We ran MACE-MPA-0 (machine-learned potential) on V_S⁰ (site 2 of 6) in CdZn₅S₆ [Cm, No. 8] (vs. pure elements, 24 atoms/cell) and found that its defect formation energy is 3.18 eV.
When V_Si⁰ (site 2 of 3) in Ca₂Rh₃AlSi₄ [P-4m2, No. 115] (vs. pure elements, 30 atoms/cell) is calculated with SevenNet-0 (machine-learned potential), the defect formation energy is 1.70 eV.
We ran PBEsol on V_Te⁰ in NaAuPbTe₂ [P-1, No. 2] (vs. pure elements, 30 atoms/cell) and found that its defect formation energy is 1.58 eV.
When v_F⁰ (site 1 of 2) in RbH₄VO₂F₄ [C2/c, No. 15] (vs. pure elements, 24 atoms/cell) is calculated with r2SCAN, the defect formation energy is 5.44 eV.
When V_Cr⁰ in CrAu₅ [Cmmm, No. 65] (Au-rich environment, 24 atoms per supercell) is calculated with r2SCAN, the defect formation energy is 0.41 eV.
When V_O⁰ (site 5 of 7) in Mg₂Nb₂O₇ [P-1, No. 2] (vs. pure elements, 44 atoms/cell) is calculated with GAM (remark: doubtful: it includes the strain energy of another functional's geometry), the defect formation energy is 5.19 eV.
When a neutral Cu interstitial in HfSn2Pt2S10 [P3m1] (45-atom cell, from the pure elements) is calculated with rVV10, the defect formation energy is 0.30 eV.
We ran r2SCAN on a neutral C interstitial in SrAg2Zn [R-3m] (32-atom cell, from the pure elements) (remark: doubtful) and found that its defect formation energy is 2.69 eV.
When V_Al⁰ (12-fold site) in YRhAl₅ [P4/mmm, No. 123] (vs. pure elements, 56 atoms/cell) is calculated with vdW-DF3-opt2 (remark: doubtful: it includes the strain energy of another functional's geometry), the defect formation energy is 2.13 eV.
When Si_Pd⁰ in Ba₂Pd₆SiAs [R-3m, No. 166] (vs. pure elements, 30 atoms/cell) is calculated with PET-OMat-S (machine-learned potential), the defect formation energy is 0.94 eV.
We ran r2SCAN+rVV10 on V_S⁰ (site 7 of 8) in SnNb₂MoS₈ [P3m1, No. 156] (vs. pure elements, 36 atoms/cell) and found that its defect formation energy is 3.31 eV.
We ran PET-MAD-S 1.6 (machine-learned potential) on V_Nb⁰ in TiNbZn₂ [P4/mmm, No. 123] (vs. pure elements, 32 atoms/cell) and found that its defect formation energy is 1.82 eV.
When Asᵢ⁰ in Ga₃AlN₃As [Pm, No. 6] (vs. pure elements, 32 atoms/cell) is calculated with r2SCAN+D4 (remark: doubtful: it includes the strain energy of another functional's geometry), the defect formation energy is 3.96 eV.
We ran HSE06 on a neutral Zn vacancy (4-fold site) in Ba2Pd4Zn3Ga [P-4m2] (30-atom cell, from the pure elements) (remark: doubtful: it includes the strain energy of another functional's geometry) and found that its defect formation energy is 0.97 eV.
When a neutral Pd vacancy (site 1 of 5) in Y3VPd12 [P4/mmm] (32-atom cell, from the pure elements) is calculated with PBEsol, the defect formation energy is 1.76 eV.
When a neutral Zr-on-Nb antisite in ZrTiNbN3 [C2/c] (36-atom cell, from the pure elements) is calculated with HSE06 (remark: doubtful: it includes the strain energy of another functional's geometry), the defect formation energy is -1.53 eV.